Calculated properties

At the transition-state theory on ωB97M-V//r2SCAN+rVV10 level, MoO2Cl2 adsorbed on a full inhibitor layer of dichlorodimethylsilane (bound by SiMe2Cl2 + H* → SiC2H6Cl* + HCl; 2.8 per nm²), less one molecule per cell, on amorphous SiO2 with 4.1 OH/nm² (1.45 nm² cell) (remark: not checked against measurements; one patch of a glass that a learned potential made; the slab has a lower form; with estimated vibrations) shows a Arrhenius activation energy of molecular desorption (400 °C) of 0.71 eV, a log10 of the rate constant of molecular desorption in s⁻¹ (250 °C) of 10.8 and a log10 of the rate constant of molecular desorption in s⁻¹ (400 °C) of 12.3.

According to HSE06 on r2SCAN geometries, a Zn atom (bonded to 4 O; 3.42 Å from the defect) at an O vacancy (charge 0; the missing O was bonded to 1 In, 2 Ga and 1 Zn; nearest metals Ga at 1.7 Å, Zn at 1.8 Å, In at 2.4 Å, Ga at 2.5 Å and Ga at 3.4 Å) in low-density a-InGaZnO4 (ρ = 5.53 g/cm³) (remark: such values missed their lab check; a learned potential made the glass) has a quadrupole coupling C_Q of ⁶⁷Zn of 29.9 MHz.